Calculated properties

Formula & Symmetry & System & Method & Result \\
\hline
In4P2AsSb & P-4m2 & - & r²SCAN & formation energy per atom -0.3 eV per atom \\
Ta$_{2}$W$_{3}$N$_{5}$ & P-6m2, no. 187 & - & AM05 & V/N 10 Å3/atom \\
Mo$_{2}$Al$_{3}$ & C2/m, no. 12 & - & r²SCAN & density of electronic states g(E) within roughly 0.2 eV on either side of the Fermi level 0.612 states/eV per atom; ħω_p (directional average) 3.690 eV; direction-averaged ρλ 13.93 10⁻¹⁶ Ω m² \\
Mg$_{3}$BN$_{3}$ & P4/mmm, no. 123 & - & PBEsol & lowest zone-center optical phonon frequency (negative if imaginary) 145.3 1/cm; average lattice thermal conductivity at 300 K 15.72 W/m·K; κ$_{ph}$(300 K) perpendicular to the c axis 18.39 W/m·K; average κ$_{L}$ at 300 K (isotopically pure) 16.18 W/m·K \\
InAl$_{7}$N$_{5}$As$_{2}$P & Pm, no. 6 & - & GW (G0W0 from HSE06) & calculated electronic band gap 1.1 eV \\
LaMoN$_{3}$ & Ama2, no. 40 & - & HSE06 & calculated minimum direct band gap 1.951 eV \\
SbCu & P6$_{3}$/mmc, no. 194 & - & TM & formation energy per atom 0.0 eV per atom \\
Mg$_{2}$CdZn$_{2}$S$_{5}$ & I-4m2, no. 119 & (001) in-plane biaxial strain of +3% & r²SCAN & length of lattice vector a 4.064 Å; cell parameter along the c axis 26.98 Å; theoretical density 3.370 g/cc; mean nearest-neighbor separation 2.424 Å; shortest Cd–neighbor distance in the first coordination shell 2.540 Å; distance from Cd to its farthest first-shell neighbor 2.540 Å \\
MnFe2Ru & I4/mmm & - & r²SCAN & V/N 11 Å3/atom \\
In$_{3}$AlP$_{2}$Sb$_{2}$ & P3m1, no. 156 & - & HISS & calculated electronic band gap 0.5 eV \\
LiZn$_{2}$AlO$_{4}$ & I-42m, no. 121 & - & r²SCAN & length of lattice vector a 4.484 Å; cell parameter along the c axis 8.698 Å; theoretical density 4.342 g/cc; mean nearest-neighbor separation 1.849 Å \\
Sr$_{2}$PoS & P4/mmm, no. 123 & - & PBEsol & mean electronic dielectric constant ε$_{∞}$ 6.027; zero-frequency electronic refractive index (directional average) 2.455; optical birefringence (extraordinary minus ordinary) -0.053 \\
K$_{2}$HgTe & Fm-3m, no. 225 & - & PBEsol & bulk modulus 17 GPa \\
Li2AlBSe4 & I-4 & - & r²SCAN+D4 & calculated electronic band gap 3.0 eV \\
In$_{2}$Al$_{2}$P$_{3}$Bi & Amm2, no. 38 & - & PET-OMat-S (machine-learned potential) & arithmetic mean of the Voigt and Reuss shear moduli 29.60 GPa; E$_{Hill}$ 75.44 GPa; ν$_{H}$ 0.274; polycrystalline P-wave velocity 4.539 km s⁻¹; polycrystalline shear wave velocity 2.531 km s⁻¹; elastic Debye temperature θ$_{D}$ 282.1 K \\
Na4InI5 & Immm & - & B3PW91 & calculated electronic band gap 3.4 eV \\